bare Ru(0001), CF3C2H4SH adsorbed, 1.01 nm² cell, gas at 10 Pa by transition-state theory on optB88-vdW//r²SCAN+rVV10 (remark: not checked against measurements) => log10 of the equilibrium fractional coverage by the intact molecule, ignoring reactions (250 °C) -0.1
amorphous HfO2 with 6.7 OH per nm², H2 adsorbed on a full inhibitor layer of 3-hexyne (bound by hexyne + H* → C6H11*; 2.5 per nm²), 1.19 nm² cell, gas at 10 Pa by transition-state theory on HSE06-D3(BJ)//r²SCAN+rVV10 (remark: r2SCAN+rVV10 missed its lab check on layers' densities and losses; one patch of a glass that a learned potential made) => log10 of the equilibrium fractional coverage by the intact molecule, ignoring reactions (250 °C) -8.6
OH/NH-covered β-Si₃N₄(0001), with 6.0 OH nm⁻² and 6.0 NH nm⁻², H2 adsorbed on a full inhibitor layer of bis(dimethylamino)dimethylsilane (bound by SiMe2(NMe2)2 + H* → SiC4H12N* + C2H7N; 2.0 per nm²), 1.50 nm² cell, gas at 10 Pa by transition-state theory on rev-vdW-DF2//r²SCAN+rVV10 (remark: r2SCAN+rVV10 missed its lab check on layers' densities and losses; the slab has a lower form) => log10 of the equilibrium fractional coverage by the intact molecule, ignoring reactions (250 °C) -6.1
amorphous SiO₂ surface bearing 4.1 OH groups per nm², MoO2Cl2 adsorbed on a full inhibitor layer of (diethylamino)trimethylsilane (bound by SiMe3(NEt2) + H* → SiC3H9* + C4H11N; 2.8 per nm²), less one molecule per cell,, 1.45 nm² cell, gas at 10 Pa by transition-state theory on optB88-vdW//r²SCAN+rVV10 (remark: not checked against measurements; one patch of a glass that a learned potential made; the slab has a lower form; with estimated vibrations) => log10 of the equilibrium fractional coverage by the intact molecule, ignoring reactions (400 °C) -8.6
amorphous Al₂O₃ surface bearing 7.2 OH groups per nm², MoCl5 adsorbed on a full inhibitor layer of aniline (bound by aniline + OH* → C6H6N* + H2O; 4.5 per nm²), less one molecule per cell,, 1.11 nm² cell, gas at 10 Pa by transition-state theory on optB88-vdW//r²SCAN+rVV10 (remark: not checked against measurements; one patch of a glass that a learned potential made; the adsorbed precursor has a lower state, perhaps behind a barrier; the slab has a lower form; with estimated vibrations) => log10 of the equilibrium fractional coverage by the intact molecule, ignoring reactions (400 °C) -7.2
hydroxylated monoclinic ZrO2(-111), with 4.5 bridging OH per nm², tetrakis(dimethylamido)hafnium adsorbed on a full inhibitor layer of butanethiol (bound by BuSH + OH* → C4H9S* + H2O; 3.0 per nm²), less one molecule per cell,, 1.33 nm² cell, gas at 10 Pa by transition-state theory on r²SCAN+rVV10 (remark: not checked against measurements; with estimated vibrations) => log10 of the equilibrium fractional coverage by the intact molecule, ignoring reactions (250 °C) -7.3
amorphous Ta2O5 with 4.7 OH per nm², tetrakis(ethylmethylamido)hafnium adsorbed, 1.27 nm² cell, gas at 10 Pa by transition-state theory on ωB97M-V//r²SCAN+rVV10 (remark: not checked against measurements; crowded by its periodic images; one patch of a glass that a learned potential made; the slab has a lower form) => log10 of the equilibrium fractional coverage by the intact molecule, ignoring reactions (250 °C) 0.0
pristine W(110), MoCl5 adsorbed on a full inhibitor layer of (dimethylamino)trimethylsilane (bound by SiMe3(NMe2) → SiC5H14N* + ½ H2; 2.0 per nm²), 1.48 nm² cell, gas at 10 Pa by transition-state theory on rev-vdW-DF2//r²SCAN+rVV10 (remark: not checked against measurements; its electronic state is in doubt; the inhibitors move aside, over an unknown barrier; with estimated vibrations) => log10 of the equilibrium fractional coverage by the intact molecule, ignoring reactions (400 °C) 0.0
pristine Cu(111), tetrakis(dimethylamido)hafnium adsorbed on a full inhibitor layer of thiophene (bound by thiophene → C4H3S* + ½ H2; 4.7 per nm²), 1.48 nm² cell, gas at 10 Pa by transition-state theory on rev-vdW-DF2//r²SCAN+rVV10 (remark: not checked against measurements; with estimated vibrations) => log10 of the equilibrium fractional coverage by the intact molecule, ignoring reactions (250 °C) -11.6
clean TiN(100) surface, bis(ethylcyclopentadienyl)ruthenium adsorbed on a full inhibitor layer of ethanol (bound by EtOH → C2H5O* + ½ H2; 6.7 per nm²), 1.78 nm² cell, gas at 10 Pa by transition-state theory on rev-vdW-DF2//r²SCAN+rVV10 (remark: not checked against measurements; with estimated vibrations) => log10 of the equilibrium fractional coverage by the intact molecule, ignoring reactions (250 °C) -9.9
clean C54-TiSi₂(001), tetraisopropoxohafnium adsorbed, 1.57 nm² cell, gas at 10 Pa by transition-state theory on optB88-vdW//r²SCAN+rVV10 (remark: not checked against measurements; includes a rearrangement of the surface; the slab has a lower form) => log10 of the equilibrium fractional coverage by the intact molecule, ignoring reactions (250 °C) 0.0
Si(100)-(2×1), with one H on each dimer atom, dichlorobis(cyclopentadienyl)hafnium adsorbed, 1.18 nm² cell, gas at 10 Pa by transition-state theory on optB88-vdW//r²SCAN+rVV10 (remark: not checked against measurements) => log10 of the equilibrium fractional coverage by the intact molecule, ignoring reactions (250 °C) -7.4